SrTiO3 perovskite with 2 H_i and 1 V_Sr per 8 f.u., most stable configuration found, stress-free, Pm symmetry, pseudocubic setting (a ≤ b ≤ c) / r2SCAN+rVV10 (remark: this method missed its lab check; the cell is polar, so this may be a frozen ferroelectric's response; omits the quantum motion that keeps real SrTiO3 non-polar) / soft-mode fraction of the ionic dielectric constant along c: 0.33